Calculations on V3MoC4 (Imma) with HISS (remark: doubtful: it includes the strain energy of another functional's geometry) yield a ΔE relative to the P4/mmm configuration of -5.232 meV/atom.
Calculations on Ni9Pt2Ge (I4/mmm, no. 139) (I4/mmm ordering, 67% unlike pairs) with BEEF-vdW (remark: doubtful: it includes the strain energy of another functional's geometry) yield a ΔE relative to the P4/mmm configuration of 0.565 meV/atom.
With DFT-HSE06, we obtain for Cu3IrSc4 (I4/mmm, no. 139) (I4/mmm ordering, 50% unlike pairs) (remark: doubtful: it includes the strain energy of another functional's geometry) a ΔE relative to the P4/mmm configuration of -13.74 meV/atom.
With MACE-MPA-0 (machine-learned potential), we obtain for AcKCl4 (R-3m, no. 166) a ΔE relative to the P4/mmm configuration of 23.59 meV/atom.
Calculations on Hf3Ru2Ni (I4/mmm) (I4/mmm order with 67% unlike pairs) with MS0 (remark: doubtful: it includes the strain energy of another functional's geometry) yield a ΔE relative to the P4/mmm configuration of 17.32 meV/atom.
Calculations on ordered SrTe0.25Se0.75 (I4/mmm, no. 139) with DFT-HSE06 yield a ΔE relative to the P4/mmm configuration of 2.462 meV/atom.
Calculations on ordered Ba0.75Ca0.25S (I4/mmm, no. 139) with RPA@r²SCAN yield a ΔE relative to the P4/mmm configuration of -2.253 meV/atom.
With DFT-r2SCAN, we obtain for PtCsFrH2 (P4/nmm, no. 129) a ΔE relative to the P4/mmm configuration of -0.605 meV/atom.
With r²SCAN+rVV10, we obtain for ordered PbSe0.5Te0.5 (Fd-3m, no. 227) (remark: doubtful: it includes the strain energy of another functional's geometry) a ΔE relative to the P4/mmm configuration of -30.39 meV/atom.
Calculations on Pd9MnTa2 (I4/mmm, no. 139) (I4/mmm ordering, 67% unlike pairs) with DFT-PBEsol (remark: not the ground state) yield a ΔE relative to the P4/mmm configuration of 8.421 meV/atom, a Poisson's ratio (Voigt–Reuss–Hill average) of 0.300, an aggregate compressional wave velocity VP of 5.232 km s⁻¹, a S-wave velocity of the polycrystalline material of 2.794 km s⁻¹ and a Debye temperature derived from elastic moduli of 378.6 K.
With DFT-HSE06, we obtain for CdPb3Se4 (I4/mmm, no. 139) (ordered, space group I4/mmm) (remark: doubtful: it includes the strain energy of another functional's geometry) a ΔE relative to the P4/mmm configuration of 4.158 meV/atom.
Calculations on Pb4SSeTe2 (I4/mmm) with B1WC (remark: doubtful: it includes the strain energy of another functional's geometry) yield a ΔE relative to the P4/mmm configuration of -20.17 meV/atom.
Calculations on Co2RhSc3 (I4/mmm, no. 139) (I4/mmm ordering, 56% unlike pairs) with PET-OMat-S (machine-learned potential) yield a ΔE relative to the P4/mmm configuration of 6.929 meV/atom.
With DFT-HSE06, we obtain for ordered Ba0.25Ca0.75Se (I4/mmm, no. 139) a ΔE relative to the P4/mmm configuration of 5.437 meV/atom.
Calculations on Ti4Mn3Fe (I4/mmm) (I4/mmm order with 42% unlike pairs) with SCAN (remark: doubtful: it includes the strain energy of another functional's geometry) yield a ΔE relative to the P4/mmm configuration of -1.630 meV/atom.
With DFT-r2SCAN, we obtain for Fe3CrTa4 (I4/mmm, no. 139) (I4/mmm ordering, 50% unlike pairs) (remark: doubtful) a ΔE relative to the P4/mmm configuration of 5.263 meV/atom.
With r²SCAN+D3(BJ)-ATM, we obtain for Ga6ZrMg (C2/m, no. 12) (ordered, space group C2/m) (remark: doubtful: it includes the strain energy of another functional's geometry) a ΔE relative to the P4/mmm configuration of -0.531 meV/atom.
Calculations on NiAg9Ta2 (I4/mmm, no. 139) (I4/mmm ordering, 67% unlike pairs) with DFT-HSE06 (remark: doubtful: it includes the strain energy of another functional's geometry) yield a ΔE relative to the P4/mmm configuration of 18.82 meV/atom.
With PET-OMat-S (machine-learned potential), we obtain for NiFe2Hf3 (I4/mmm, no. 139) (I4/mmm ordering, 56% unlike pairs) a ΔE relative to the P4/mmm configuration of 4.327 meV/atom.
With TM, we obtain for La2SbSe (R-3m, no. 166) (remark: doubtful: it includes the strain energy of another functional's geometry) a ΔE relative to the P4/mmm configuration of -13.72 meV/atom.
Calculations on Cu6MgGe (Amm2) with DFT (LDA) (remark: doubtful: it includes the strain energy of another functional's geometry) yield a ΔE relative to the P4/mmm configuration of 2.945 meV/atom.
Calculations on SnGa6Ag (Amm2, no. 38) with MACE-MPA-0 (machine-learned potential) (remark: doubtful: the cells may differ in a second way, such as a distortion that only some of them made, so their differences needn't come from the stated change) yield a ΔE relative to the P4/mmm configuration of 0.747 meV/atom.
Calculations on ordered ScAs0.5Sb0.5 (R-3m, no. 166) with rMS-RPBEl (remark: doubtful: it includes the strain energy of another functional's geometry) yield a ΔE relative to the P4/mmm configuration of -49.17 meV/atom.
Calculations on InGaSe2 (R-3m) with RPA@r²SCAN yield a ΔE relative to the P4/mmm configuration of -29.93 meV/atom.
Calculations on RhW2Ti3 (I4/mmm, no. 139) (I4/mmm ordering, 56% unlike pairs) with OFR2 (remark: doubtful: it includes the strain energy of another functional's geometry) yield a ΔE relative to the P4/mmm configuration of 1.137 meV/atom.
With N12, we obtain for Mo3Nb2Ta (I4/mmm, no. 139) (I4/mmm ordering, 56% unlike pairs) (remark: doubtful: it includes the strain energy of another functional's geometry) a ΔE relative to the P4/mmm configuration of 0.590 meV/atom.
Calculations on Hf3ZrFe4 (I4/mmm) (I4/mmm order with 50% unlike pairs) with DFT (LDA) (remark: doubtful: it includes the strain energy of another functional's geometry) yield a ΔE relative to the P4/mmm configuration of 1.467 meV/atom.
With DFT-HSE06, we obtain for Ca2LaIn9 (I4/mmm) (I4/mmm order with 67% unlike pairs) (remark: doubtful: it includes the strain energy of another functional's geometry) a ΔE relative to the P4/mmm configuration of 4.146 meV/atom.
With PET-OMat-S (machine-learned potential), we obtain for In2Cu9Ge (I4/mmm, no. 139) (I4/mmm ordering, 56% unlike pairs) a ΔE relative to the P4/mmm configuration of 4.853 meV/atom.
With OFR2, we obtain for Ni3RuY4 (I4/mmm, no. 139) (I4/mmm ordering, 50% unlike pairs) (remark: doubtful: it includes the strain energy of another functional's geometry) a ΔE relative to the P4/mmm configuration of 7.896 meV/atom.
Calculations on Sn4AgAu (R-3m, no. 166) with PET-OMat-S (machine-learned potential) yield a ΔE relative to the P4/mmm configuration of 0.341 meV/atom.
With r²SCAN+SOC, we obtain for Ag4HfSc3 (I4/mmm, no. 139) (I4/mmm ordering, 42% unlike pairs) (remark: doubtful: it includes the strain energy of another functional's geometry) a ΔE relative to the P4/mmm configuration of 1.134 meV/atom.